Mg2NiPd in P4/mmm by r²SCAN -> magnetization M 0.08 μB per atom
orthorhombic MnPd4Al in Cmmm, No. 65 by r²SCAN -> ΔE_f -0.61 eV/atom
cubic MgVCoRu in F-43m, No. 216 by r²SCAN -> bulk modulus 165 GPa
monoclinic La2IrGa in P2_1/m, No. 11 by r²SCAN -> shear modulus 18.7 GPa, Young's modulus E 50.8 GPa, negative ratio of transverse to axial strain 0.36, density 8.52 g cm⁻³, bulk modulus B 57.8 GPa, universal anisotropy 0.34
tetragonal VPt7Ge2 in I4/mmm, No. 139 by r²SCAN -> log-log slope of magnetic moment versus volume 1.34, bulk modulus B 210 GPa
orthorhombic Y2RhIrGa4 in Amm2, No. 38 by r²SCAN -> bare conduction-electron plasma energy E_p 4.58 eV, unscreened plasma energy (minimum over polarisation directions) 4.16 eV, ħω of the lowest plasmon 14.75 eV, plasmonic figure of merit −ε′/ε″ at 633 nm 0.06, solar energy absorption of an opaque layer 43 %, visible light transmission (VLT) through a 10 nm film 31 %
rhombohedral CaEu2V2O8 in R-3m, No. 166, 151Eu Mössbauer spectroscopy by r²SCAN -> Eu Mössbauer shift δ (w.r.t. EuF3) -11.3 mm/s, europium nuclear quadrupole coupling e²Qq -38.15 mm/s, EFG tensor eigenvalue V_zz for Eu -30.4 ×10²¹ V/m², Eu quadrupolar asymmetry parameter η_Q 0.00
orthorhombic La3As2Te in Immm, No. 71 by r2SCAN+rVV10 -> closest La–As contact distance 3.03 angstrom, closest La–Te contact distance 3.14 angstrom
CaZrPd2 in P4/mmm by r²SCAN -> bare conduction-electron plasma energy E_p 4.62 eV, unscreened plasma energy (minimum over polarisation directions) 3.92 eV, ħω of the lowest plasmon 10.88 eV, plasmonic figure of merit −ε′/ε″ at 633 nm 0.45, solar energy absorption of an opaque layer 42 %, visible light transmission (VLT) through a 10 nm film 38 %
Sb3Se4 in C2/m by r2SCAN+rVV10 -> real part of the dielectric function at 633 nm 13, ε″(633 nm) 24
YPSe3S in P-1 by HSE -> calculated E_g (direct) 2.21 eV, calculated band-gap energy (incl. SOC) 2.16 eV
orthorhombic CsGaCl4 in Pnma, No. 62 by r2SCAN+rVV10 -> first-order pressure coefficient of the electronic gap 13.3 meV/GPa, calculated volume deformation potential of the band gap a_V -0.18 eV, calculated volume deformation potential of the minimum direct band gap -0.27 eV, bulk modulus B 13.3 GPa
EuCuBi in P63/mmc by r2SCAN+rVV10 -> shear modulus 33.2 GPa, Young's modulus E 82.0 GPa, negative ratio of transverse to axial strain 0.23, density 9.19 g cm⁻³, bulk modulus B 46.9 GPa, universal anisotropy 0.57
Sr2MgAg4Ge3 in P-4m2 by r²SCAN -> bare conduction-electron plasma energy E_p 4.36 eV, unscreened plasma energy (minimum over polarisation directions) 3.96 eV, ħω of the lowest plasmon 12.31 eV, plasmonic figure of merit −ε′/ε″ at 633 nm 0.56, solar energy absorption of an opaque layer 40 %, visible light transmission (VLT) through a 10 nm film 41 %
Sc2Rh5InSi2 in P4/mbm by r²SCAN -> 3d orbital population per Sc atom (occupied states) 1.7, Sc 3d-band center vs. E_F (occupied states) -2.80 eV, 4d orbital population per Rh atom (occupied states) 8.4, Rh 4d-band center vs. E_F (occupied states) -3.15 eV, 5s orbital population per In atom (occupied states) 1.1, In 5s-band center vs. E_F (occupied states) -6.68 eV
tetragonal Zr4CuP in P4/mcc, No. 124 by r²SCAN -> 450 nm reflectance 51 %, 550 nm reflectance 59 %, 633 nm reflectance 59 %, 650 nm reflectance 59 %
GeBi2Po4 in R-3m by r2SCAN+rVV10 -> closest Ge–Po contact distance 3.07 angstrom, closest Bi–Po contact distance 3.14 angstrom
tetragonal Cs2PbICl3 in I4mm, No. 107 by r2SCAN+rVV10 -> ΔE_f -1.81 eV/atom
hexagonal Sr2Pt3In4 in P-62m, No. 189 by r²SCAN -> mean net atomic charge of Sr from Bader analysis 1.42 e, mean net atomic charge of Pt from Bader analysis -1.47 e, mean net atomic charge of In from Bader analysis 0.39 e
rhombohedral Cs3Np2Br9 in R-3c, No. 167 by r2SCAN+U -> calculated band gap 2.89 eV
Au3Bi in R-3m by r²SCAN -> ΔE_f 0.05 eV/atom
monoclinic Y8RuAg2 in C2/m, No. 12 by r²SCAN -> ΔE_f -0.20 eV/atom
tetragonal Sr2ZrO2S2 in I4/mmm, No. 139 by r²SCAN -> electron effective mass in the ab plane 1.4 mₑ, c-axis electron effective mass 0.57 mₑ
CuCo5Se8 in F-43m by r²SCAN -> atomic volume 17.7 Å³/atom
monoclinic Mg2In6Ga in C2/m, No. 12 by r²SCAN -> 450 nm reflectance 88 %, 550 nm reflectance 86 %, 633 nm reflectance 86 %, 650 nm reflectance 86 %
orthorhombic SrMgGe3 in Cmcm, No. 63 by r²SCAN -> elastic modulus c11 86.6 GPa, elastic modulus c12 32.3 GPa, elastic modulus c13 20.0 GPa, elastic modulus c22 69.6 GPa, elastic modulus c23 38.8 GPa, elastic modulus c33 117 GPa
monoclinic Ba6AuN2 in C2/m, No. 12 by r2SCAN+rVV10 -> mean net atomic charge of Ba from Bader analysis 0.88 e, mean net atomic charge of Au from Bader analysis -1.56 e, mean net atomic charge of N from Bader analysis -1.86 e
orthorhombic Sc2NiSn6 in Cmmm, No. 65 by r²SCAN -> lightness (L*) 81, color coordinate a* 1, CIELAB b* 1, CIELAB chroma 1
orthorhombic FrCoTiOF5 in Imma, No. 74 by r2SCAN+U -> average QTAIM atomic volume of Fr 40.2 Å3, average QTAIM atomic volume of Co 9.1 Å3, average QTAIM atomic volume of Ti 6.7 Å3, average QTAIM atomic volume of O 15.1 Å3, average QTAIM atomic volume of F 14.1 Å3
tetragonal Co5Zn2AlB2 in P4/mbm, No. 127 by r²SCAN -> mean net atomic charge of Co from Bader analysis -0.48 e, mean net atomic charge of Zn from Bader analysis 0.53 e, mean net atomic charge of Al from Bader analysis 1.94 e, mean net atomic charge of B from Bader analysis -0.29 e
YRu2SiC in Cmcm by r²SCAN -> mean net atomic charge of Y from Bader analysis 1.85 e, mean net atomic charge of Ru from Bader analysis -0.42 e, mean net atomic charge of Si from Bader analysis 0.19 e, mean net atomic charge of C from Bader analysis -1.19 e
rhombohedral Li3PuSe3 in R-3, No. 148 by r²SCAN -> EFG tensor eigenvalue V_zz for Li -0.032 ×10²¹ V/m², Li quadrupolar asymmetry parameter η_Q 0.29, magnitude of C_Q(Li) 0.031 MHz, Li NQR frequency ν_NQR (highest line) 0.016 MHz, EFG tensor eigenvalue V_zz for Se 3.64 ×10²¹ V/m², Se quadrupolar asymmetry parameter η_Q 0.50